Computed values

1. SrLu2ZnO5 (space group Immm): HSEsol calculated least direct gap 4.73 eV, density 8.51 g/cm³, energy above competing phases 102 meV/atom
2. LaBi2O4I (space group P4/mmm): HSE06+D3 calculated least direct gap 2.71 eV, density 8.38 g/cm³, energy above competing phases -87 meV/atom
3. NaCdF3 (space group R3c): DFT (r2SCAN) calculated least direct gap 4.22 eV
4. Sr5Cu2F12 (space group I4/mmm): hybrid DFT (HSE06) calculated least direct gap 3.58 eV
5. Ra2LaPaO6 (space group Fm-3m): hybrid DFT (HSE06) calculated least direct gap 4.89 eV
6. ScHf3N5 (space group Cm): hybrid DFT (HSE06) calculated least direct gap 2.05 eV
7. KF (space group Pm-3m): hybrid DFT (HSE06) calculated least direct gap 8.95 eV [lab value: KF (rocksalt, Fm-3m): band gap 10.7 eV]
8. BiAl4Se5 (space group Pmm2): hybrid DFT (HSE06) calculated least direct gap 2.12 eV
9. SrHgO2 (space group P63/mmc): HSEsol calculated least direct gap 4.08 eV, density 6.76 g/cm³, energy above competing phases -168 meV/atom
10. C2H3N2S2 (space group P1): r2SCAN+D3 calculated least direct gap 2.21 eV
11. YCuTe2 (space group P3m1): r2SCANh calculated least direct gap 2.20 eV, density 5.98 g/cm³
12. PbLa2S4 (space group I-42d): hybrid DFT (HSE06) calculated least direct gap 3.07 eV